Computed values

* SrMg2Pd [R3m]: r2SCAN mean density of states in a window of roughly ±0.2 eV centred on E$_{F}$ 0.570 states/eV per atom, mean Fermi velocity ⟨v$_{F}$⟩ 6.130 10⁵ m/s, Drude plasma energy ħω_p averaged over directions 5.232 eV, intraband plasma energy for polarisation parallel to the basal plane 5.713 eV, unscreened plasma frequency along c 4.103 eV, ρ$_{0λ}$ averaged over transport directions 13.36 10⁻¹⁶ Ω m²
* intermetallic PtPdCd [C2/m], at the lattice parameters of PtPdIn: optB86b-vdW mean density of states in a window of roughly ±0.2 eV centred on E$_{F}$ 0.585 states/eV per atom
* intermetallic Ca$_{2}$Au [Cmce], ε_[100] = +1%, uniaxial: rMS-RPBEl mean density of states in a window of roughly ±0.2 eV centred on E$_{F}$ 0.759 states/eV per atom
* NiAs-type PtSn, biaxially strained by +0.8% in the (11$\bar{2}$0) plane: LDA mean density of states in a window of roughly ±0.2 eV centred on E$_{F}$ 0.389 states/eV per atom, mean Fermi velocity ⟨v$_{F}$⟩ 9.244 10⁵ m/s